Relaxed structures from a DFT study of Au on Ga's site at the Ga core of the perfect 60° dislocation in GaAs (F-43m)

They can include metastable forms and reference structures, such as a clean host or a free molecule. Learned potentials proposed many of the starting structures, and made any amorphous part.

The defect in the dipole's cell (As288AuGa287), relaxed in r2SCAN:
576
Lattice="18.9511 -19.7375 -0.8986 22.6495 19.7375 0.508 0 0 16.0337" pbc="T T T"
As 24.827 -0.451 -0.218
Ga 27.073 0.425 -0.233
As 23.014 -3.72 0.014
Ga 18.343 -2.875 -0.001
Ga 25.322 -2.891 0.025
Ga 23.177 -6.183 0.142
As 16.105 -3.742 0.086
As 20.642 -16.863 0.21
Ga 23.024 -16.03 0.206
As 23.188 -13.565 0.236
As 25.603 -10.289 0.231
Ga 20.929 -9.456 0.222
As 20.871 -6.996 0.163
As 27.948 -6.948 0.209
Ga 16.278 -6.179 0.223
As 30.312 -3.489 0.183
Ga 16.132 -16.024 0.268
As 16.28 -13.571 0.327
Ga 25.553 -12.777 0.251
Ga 18.585 -12.737 0.265
As 18.625 -10.282 0.266
Ga 27.95 -9.46 0.27
Ga 30.29 -6.031 0.267
Ga 14.092 -9.446 0.386
As 14.021 -7.031 0.391
Ga 11.641 -3.01 0.418
As 11.134 -0.636 0.384
As 11.81 -10.236 0.512
Ga 32.816 -2.781 0.494
Ga 9.473 -6.361 0.622
As 7.159 -7.041 0.727
As 9.467 -3.98 0.746
As 40.404 -0.437 0.665
As 33.444 -0.34 0.701
Ga 35.903 0.473 0.701
As 36.463 2.889 0.839
Ga 5.161 -2.856 0.877
Ga 1.184 0.442 1.048
Ga 32.264 4.112 0.973
Ga 34.492 7.107 0.957
As 5.7 -0.441 1.073
Ga 8.129 0.33 1.068
As 8.823 2.74 1.138
As 32.176 6.476 1.056
As 30.069 3.273 1.186
Ga 27.572 7.076 1.25
Ga 29.814 10.29 1.166
Ga 11.361 3.445 1.266
As 11.317 5.994 1.251
Ga 13.655 6.914 1.327
As 13.657 9.434 1.275
As 27.526 9.497 1.262
Ga 16 10.266 1.348
Ga 25.327 13.588 1.342
Ga 25.479 3.723 1.417
As 18.412 6.149 1.409
As 25.329 6.174 1.356
Ga 20.719 6.978 1.406
As 20.671 9.44 1.377
Ga 22.976 10.275 1.353
As 23.024 12.734 1.38
As 16.055 12.757 1.352
Ga 18.415 13.553 1.396
As 25.494 16.04 1.42
As 14.449 -0.54 1.546
Au 30.236 0.874 1.544
As 16.261 2.833 1.464
As 23.235 2.852 1.512
Ga 18.566 3.683 1.495
As 18.604 16.021 1.457
Ga 20.98 16.861 1.466
Ga 16.68 0.385 1.669
Ga 23.636 0.409 1.747
As 28.281 -0.52 1.799
As 21.374 -0.443 1.755
As 19.523 -3.716 2.026
Ga 21.799 -2.886 1.989
As 26.574 -3.729 2.073
Ga 14.934 -2.924 2.073
Ga 28.917 -2.879 2.121
Ga 19.537 -16.024 2.222
Ga 22.037 -12.744 2.241
As 22.084 -10.282 2.23
Ga 24.413 -9.479 2.226
As 17.424 -7.006 2.228
As 24.368 -7.011 2.163
Ga 19.703 -6.169 2.16
Ga 26.69 -6.19 2.192
As 17.197 -16.882 2.259
As 19.707 -13.567 2.263
Ga 15.198 -12.708 2.348
As 29.117 -10.333 2.295
Ga 17.493 -9.45 2.277
As 31.468 -6.908 2.308
As 15.208 -10.276 2.377
Ga 12.872 -6.252 2.415
As 12.748 -3.84 2.402
Ga 10.643 -9.504 2.543
Ga 33.84 -6.131 2.451
As 33.986 -3.64 2.5
As 10.614 -7.108 2.601
Ga 36.422 -2.867 2.564
Ga 32.584 0.891 2.637
As 36.932 -0.431 2.69
Ga 39.333 0.426 2.678
Ga 6.07 -6.203 2.755
Ga 8.455 -3.091 2.793
As 6.152 -3.772 2.855
Ga 35.504 3.827 2.873
As 35.555 6.247 2.945
As 2.257 -0.417 3.045
As 33.19 3.201 2.984
As 9.045 -0.725 3.095
Ga 4.64 0.435 3.075
As 5.202 2.86 3.107
Ga 7.653 3.615 3.137
Ga 30.996 7.137 3.096
Ga 28.804 3.892 3.174
As 7.76 6.104 3.162
As 28.727 6.309 3.236
Ga 10.14 6.879 3.235
As 30.967 9.537 3.151
As 12.673 2.703 3.309
As 24.117 9.448 3.349
Ga 12.486 10.302 3.259
Ga 26.395 10.307 3.281
As 26.422 12.743 3.329
Ga 13.148 0.234 3.429
As 26.645 2.88 3.411
Ga 14.995 3.632 3.425
As 14.883 6.117 3.356
As 21.893 6.154 3.414
Ga 17.211 6.962 3.399
Ga 24.174 6.996 3.362
As 17.18 9.441 3.361
Ga 19.509 10.26 3.381
As 19.566 12.727 3.396
Ga 21.896 13.56 3.394
Ga 24.422 16.887 3.44
As 19.779 2.855 3.524
Ga 22.057 3.696 3.496
As 22.085 16.019 3.458
As 17.905 -0.446 3.721
Ga 20.167 0.407 3.716
Ga 27.097 0.449 3.689
As 24.849 -0.439 3.789
As 23.014 -3.718 4.024
Ga 18.339 -2.879 4.008
Ga 25.319 -2.882 4.025
As 16.102 -3.749 4.095
As 20.642 -16.863 4.218
Ga 23.024 -16.03 4.215
As 23.188 -13.565 4.245
As 25.603 -10.289 4.241
Ga 20.929 -9.455 4.233
As 20.872 -6.996 4.174
As 27.948 -6.948 4.218
Ga 16.271 -6.188 4.233
Ga 23.179 -6.181 4.152
As 30.309 -3.483 4.197
Ga 16.132 -16.027 4.279
As 16.279 -13.573 4.337
Ga 25.553 -12.776 4.261
Ga 18.584 -12.738 4.276
As 18.625 -10.283 4.277
Ga 27.951 -9.46 4.282
Ga 30.289 -6.024 4.284
Ga 14.074 -9.467 4.397
As 14.013 -7.047 4.401
Ga 11.641 -3.01 4.429
As 11.135 -0.636 4.395
As 11.789 -10.271 4.524
Ga 32.816 -2.721 4.472
Ga 9.472 -6.36 4.633
As 7.158 -7.039 4.737
As 40.407 -0.439 4.669
As 33.349 -0.255 4.658
Ga 35.838 0.476 4.676
As 9.467 -3.979 4.756
Ga 5.161 -2.856 4.885
As 36.465 2.879 4.853
Ga 32.131 4.005 5.049
Ga 34.452 7.063 4.975
As 5.7 -0.441 5.081
Ga 8.129 0.33 5.077
Ga 1.185 0.441 5.054
As 8.823 2.74 5.147
As 32.136 6.389 5.079
As 29.912 3.123 5.176
Ga 29.813 10.293 5.177
Ga 11.362 3.445 5.275
As 11.318 5.995 5.26
Ga 13.655 6.914 5.337
Ga 27.568 7.081 5.252
As 13.658 9.435 5.285
As 27.524 9.5 5.271
Ga 25.327 13.587 5.35
Ga 25.48 3.72 5.406
As 18.412 6.149 5.417
As 25.328 6.172 5.36
Ga 20.719 6.977 5.413
As 20.671 9.44 5.385
Ga 16 10.266 5.357
Ga 22.976 10.275 5.36
As 23.024 12.733 5.388
As 16.057 12.757 5.359
Ga 18.417 13.554 5.402
As 25.494 16.039 5.428
As 16.261 2.832 5.473
As 23.234 2.853 5.513
Ga 18.566 3.682 5.502
As 18.603 16.021 5.46
Ga 20.98 16.859 5.471
As 14.448 -0.542 5.554
Ga 16.68 0.384 5.678
Ga 23.632 0.411 5.74
As 21.372 -0.444 5.761
As 28.283 -0.372 5.785
As 19.521 -3.718 6.035
Ga 21.797 -2.886 5.996
As 26.602 -3.667 6.074
Ga 14.933 -2.926 6.081
Ga 28.945 -2.781 6.132
Ga 30.252 0.917 6.102
Ga 19.538 -16.022 6.23
Ga 22.041 -12.737 6.25
As 22.093 -10.272 6.239
Ga 24.424 -9.46 6.234
As 17.421 -7.011 6.237
As 24.388 -6.985 6.172
Ga 19.699 -6.172 6.169
Ga 26.714 -6.147 6.196
As 17.199 -16.884 6.268
As 19.711 -13.565 6.272
As 29.119 -10.331 6.305
Ga 17.486 -9.455 6.286
As 31.472 -6.902 6.317
Ga 15.185 -12.72 6.357
As 15.201 -10.287 6.385
Ga 12.87 -6.256 6.423
Ga 33.842 -6.111 6.449
As 12.748 -3.844 6.411
As 33.985 -3.615 6.484
Ga 10.64 -9.509 6.552
As 10.613 -7.112 6.609
Ga 36.423 -2.858 6.564
As 36.915 -0.421 6.665
Ga 39.318 0.425 6.669
Ga 6.068 -6.202 6.765
Ga 8.454 -3.091 6.802
Ga 32.55 0.75 6.804
As 6.151 -3.772 6.865
Ga 35.467 3.804 6.877
As 33.18 3.097 6.998
As 35.543 6.224 6.956
As 9.043 -0.725 7.104
As 2.257 -0.418 7.052
Ga 4.639 0.436 7.083
As 5.203 2.86 7.114
Ga 7.654 3.615 7.146
Ga 30.994 7.133 7.107
Ga 28.768 3.917 7.189
As 7.761 6.106 7.171
As 28.719 6.323 7.245
Ga 10.142 6.88 7.244
As 30.964 9.532 7.16
As 12.674 2.703 7.318
Ga 12.488 10.307 7.269
Ga 26.393 10.307 7.291
As 26.421 12.743 7.339
Ga 13.148 0.233 7.438
As 26.612 2.907 7.437
Ga 14.997 3.632 7.434
As 14.885 6.117 7.365
As 21.892 6.154 7.423
Ga 17.213 6.962 7.408
Ga 24.173 6.995 7.368
As 17.181 9.441 7.37
As 24.116 9.448 7.357
Ga 19.51 10.26 7.389
As 19.566 12.728 7.404
Ga 21.896 13.559 7.402
Ga 24.42 16.886 7.447
As 19.78 2.855 7.531
Ga 22.058 3.697 7.502
As 22.084 16.019 7.465
As 17.905 -0.446 7.73
Ga 20.167 0.407 7.724
Ga 27.052 0.488 7.733
As 24.83 -0.439 7.793
As 23.017 -3.712 8.031
Ga 18.338 -2.88 8.017
Ga 25.323 -2.876 8.034
As 16.101 -3.751 8.104
As 20.644 -16.863 8.225
Ga 23.026 -16.028 8.222
As 25.608 -10.281 8.248
Ga 20.93 -9.453 8.24
As 20.875 -6.993 8.181
As 27.957 -6.929 8.225
Ga 16.269 -6.19 8.241
Ga 23.182 -6.175 8.159
As 30.333 -3.445 8.205
Ga 16.125 -16.031 8.285
As 16.278 -13.577 8.344
As 23.191 -13.561 8.253
Ga 25.556 -12.771 8.269
Ga 18.583 -12.738 8.283
As 18.625 -10.283 8.284
Ga 27.954 -9.448 8.288
Ga 30.297 -6.002 8.289
Ga 14.07 -9.472 8.405
As 14.011 -7.051 8.409
Ga 11.641 -3.012 8.436
As 11.135 -0.637 8.402
As 11.786 -10.279 8.531
Ga 32.865 -2.742 8.501
Ga 9.471 -6.363 8.64
As 7.158 -7.042 8.745
As 40.398 -0.435 8.667
As 33.501 -0.32 8.74
Ga 35.902 0.449 8.706
As 9.467 -3.981 8.763
Ga 5.159 -2.854 8.893
As 36.464 2.871 8.856
Ga 32.139 3.98 9.034
Ga 34.446 7.054 8.982
As 5.698 -0.439 9.09
Ga 8.127 0.331 9.085
Ga 1.178 0.442 9.057
As 32.134 6.369 9.082
As 8.823 2.741 9.156
As 29.903 3.127 9.179
Ga 29.812 10.289 9.187
Ga 11.362 3.446 9.284
As 11.319 5.995 9.269
Ga 13.656 6.915 9.345
Ga 27.565 7.079 9.268
As 13.659 9.437 9.293
As 27.522 9.499 9.281
Ga 25.458 3.735 9.436
As 18.414 6.149 9.426
As 25.321 6.181 9.375
Ga 20.721 6.977 9.423
As 20.671 9.44 9.394
Ga 16.001 10.274 9.361
Ga 22.977 10.273 9.37
As 23.023 12.733 9.397
As 16.055 12.767 9.36
Ga 18.416 13.56 9.408
Ga 25.325 13.588 9.359
As 25.491 16.041 9.437
As 16.265 2.833 9.482
As 23.222 2.855 9.528
Ga 18.571 3.683 9.513
As 18.602 16.027 9.463
Ga 20.979 16.863 9.477
As 14.449 -0.542 9.563
Ga 16.681 0.384 9.686
As 21.372 -0.443 9.771
As 28.279 -0.362 9.794
Ga 23.63 0.416 9.756
As 19.522 -3.717 10.043
Ga 21.799 -2.884 10.005
As 26.606 -3.662 10.083
Ga 14.933 -2.926 10.089
Ga 28.949 -2.775 10.138
Ga 30.268 0.91 10.068
Ga 19.541 -16.022 10.237
As 22.095 -10.27 10.246
Ga 24.426 -9.457 10.242
As 17.422 -7.01 10.245
As 24.39 -6.981 10.179
Ga 19.701 -6.171 10.177
Ga 26.717 -6.142 10.205
As 17.205 -16.883 10.272
As 19.713 -13.564 10.278
Ga 22.043 -12.735 10.257
As 29.119 -10.326 10.311
Ga 17.486 -9.456 10.293
As 31.474 -6.896 10.323
Ga 15.185 -12.722 10.362
As 15.201 -10.288 10.393
Ga 12.869 -6.257 10.43
As 12.748 -3.844 10.419
Ga 33.848 -6.124 10.466
As 34.004 -3.637 10.515
Ga 10.639 -9.512 10.558
As 10.612 -7.114 10.616
Ga 36.438 -2.864 10.581
As 36.961 -0.432 10.697
Ga 39.342 0.423 10.691
Ga 6.067 -6.199 10.771
Ga 8.454 -3.09 10.809
Ga 32.565 0.736 10.784
As 6.15 -3.77 10.872
Ga 35.466 3.797 10.879
As 33.177 3.089 11
As 35.543 6.219 10.961
As 9.044 -0.725 11.111
As 2.249 -0.415 11.06
Ga 4.635 0.436 11.091
As 5.202 2.861 11.123
Ga 30.997 7.123 11.111
Ga 7.653 3.616 11.154
Ga 28.767 3.907 11.209
As 7.761 6.107 11.179
As 30.965 9.525 11.166
As 12.675 2.704 11.326
As 28.722 6.315 11.255
Ga 10.142 6.882 11.251
Ga 12.488 10.31 11.275
Ga 26.392 10.307 11.3
As 26.421 12.744 11.347
Ga 13.149 0.234 11.445
Ga 14.998 3.632 11.441
As 14.886 6.117 11.372
As 21.892 6.155 11.435
Ga 17.213 6.965 11.415
Ga 24.173 6.995 11.389
As 17.18 9.444 11.375
As 24.116 9.448 11.369
Ga 19.509 10.263 11.397
As 19.564 12.732 11.412
Ga 21.894 13.563 11.41
As 19.784 2.856 11.545
As 26.609 2.907 11.451
Ga 22.062 3.698 11.524
As 22.081 16.023 11.474
Ga 24.417 16.889 11.456
As 17.906 -0.445 11.738
Ga 20.168 0.408 11.734
As 24.834 -0.437 11.805
Ga 27.057 0.491 11.752
As 23.019 -3.712 12.039
Ga 18.339 -2.879 12.024
Ga 25.324 -2.875 12.044
As 16.102 -3.75 12.111
As 20.643 -16.861 12.235
Ga 23.025 -16.027 12.232
Ga 20.931 -9.452 12.247
As 20.876 -6.992 12.188
As 27.957 -6.93 12.233
Ga 16.269 -6.189 12.248
Ga 23.183 -6.175 12.167
As 30.333 -3.448 12.213
Ga 16.134 -16.029 12.288
As 16.283 -13.575 12.35
As 23.19 -13.561 12.261
Ga 25.555 -12.771 12.277
Ga 18.586 -12.737 12.289
As 18.627 -10.282 12.291
As 25.608 -10.281 12.256
Ga 27.954 -9.449 12.296
Ga 30.298 -6.004 12.296
Ga 14.071 -9.471 12.412
As 14.012 -7.049 12.416
Ga 11.641 -3.01 12.443
As 11.134 -0.636 12.41
As 11.787 -10.278 12.538
Ga 32.862 -2.74 12.513
Ga 9.472 -6.36 12.647
As 7.158 -7.037 12.75
As 40.407 -0.437 12.691
As 33.492 -0.313 12.744
Ga 35.901 0.451 12.71
As 9.467 -3.979 12.77
Ga 5.159 -2.855 12.902
As 36.475 2.871 12.855
Ga 32.138 3.974 13.035
Ga 34.447 7.054 12.986
As 5.696 -0.44 13.097
Ga 8.127 0.33 13.092
Ga 1.184 0.443 13.075
As 32.136 6.364 13.088
As 8.822 2.74 13.163
As 29.909 3.106 13.192
Ga 29.812 10.296 13.187
Ga 11.362 3.445 13.291
As 11.318 5.994 13.275
Ga 27.568 7.079 13.277
As 13.66 9.434 13.298
As 27.524 9.499 13.288
As 18.412 6.151 13.434
As 25.329 6.171 13.39
Ga 13.656 6.914 13.351
Ga 20.719 6.979 13.433
As 20.67 9.442 13.402
Ga 16.002 10.267 13.372
Ga 22.975 10.277 13.379
As 23.022 12.736 13.405
As 16.058 12.757 13.376
Ga 18.417 13.556 13.422
Ga 25.325 13.589 13.367
As 25.491 16.041 13.445
As 16.263 2.834 13.49
As 23.242 2.856 13.547
Ga 18.567 3.684 13.521
Ga 25.491 3.72 13.476
As 18.604 16.023 13.484
Ga 20.98 16.862 13.492
As 14.45 -0.54 13.571
Ga 16.682 0.386 13.695
As 21.373 -0.443 13.78
As 28.276 -0.372 13.808
Ga 23.632 0.414 13.769
Ga 21.799 -2.885 14.014
As 19.523 -3.715 14.05
As 26.603 -3.669 14.092
Ga 14.935 -2.924 14.097
Ga 28.944 -2.784 14.143
Ga 19.538 -16.021 14.247
As 24.388 -6.985 14.187
Ga 19.701 -6.169 14.184
Ga 26.715 -6.15 14.214
Ga 30.249 0.908 14.16
As 17.2 -16.88 14.284
As 19.711 -13.563 14.287
Ga 22.042 -12.736 14.266
As 22.094 -10.272 14.254
As 29.118 -10.332 14.318
Ga 17.49 -9.452 14.299
Ga 24.424 -9.461 14.251
As 17.423 -7.007 14.252
As 31.472 -6.909 14.328
Ga 15.193 -12.716 14.367
As 15.206 -10.282 14.399
Ga 12.872 -6.252 14.437
As 12.749 -3.84 14.426
Ga 33.844 -6.129 14.475
As 33.991 -3.64 14.529
Ga 10.643 -9.504 14.563
As 10.614 -7.108 14.623
Ga 36.426 -2.865 14.596
As 36.938 -0.429 14.714
Ga 39.334 0.427 14.706
Ga 6.069 -6.202 14.78
Ga 8.455 -3.091 14.817
Ga 32.567 0.751 14.787
As 6.151 -3.772 14.88
Ga 35.488 3.807 14.872
As 33.205 3.101 14.997
As 35.553 6.23 14.966
As 9.043 -0.725 15.119
As 2.256 -0.416 15.072
Ga 4.639 0.435 15.101
As 5.202 2.86 15.131
Ga 30.997 7.144 15.105
Ga 7.653 3.615 15.162
Ga 28.818 3.901 15.244
As 7.76 6.105 15.186
As 30.966 9.542 15.167
As 12.673 2.703 15.334
As 28.729 6.316 15.262
Ga 10.141 6.879 15.258
Ga 12.488 10.302 15.28
Ga 26.394 10.307 15.308
Ga 14.996 3.632 15.45
As 14.884 6.117 15.38
As 21.893 6.155 15.442
Ga 17.211 6.962 15.425
Ga 24.174 6.999 15.393
As 17.18 9.441 15.387
As 24.116 9.451 15.375
Ga 19.509 10.261 15.407
As 19.565 12.728 15.423
As 26.422 12.743 15.355
Ga 21.895 13.561 15.42
Ga 13.148 0.234 15.453
As 26.661 2.87 15.483
Ga 22.058 3.697 15.529
As 22.084 16.021 15.485
Ga 24.421 16.888 15.466
As 19.78 2.857 15.551
As 17.908 -0.442 15.747
Ga 20.17 0.41 15.743
